{"formula": "Ni in place of one Pt atom 2.3 Å below the Pt(111) surface", "xc": "rev-vdW-DF2", "remark": "magnetic, but relaxed without spin", "vertical position of Ni above the clean surface's outermost atoms [Å]": -2.35, "Ni offset from the lattice site [Å]": 0.04, "shortest Ni–Pt distance [Å]": 2.72, "q_Bader(Ni) [e]": 0.42, "largest host-lattice atomic displacement u_max [Å]": 0.09}
{"formula": "one Ni atom filling a monovacancy 4.4 Å beneath the W(110) surface", "xc": "rev-vdW-DF2", "vertical position of Ni above the clean surface's outermost atoms [Å]": -4.49, "Ni offset from the lattice site [Å]": 0.07, "shortest Ni–W distance [Å]": 2.69, "q_Bader(Ni) [e]": -0.31, "largest host-lattice atomic displacement u_max [Å]": 0.06}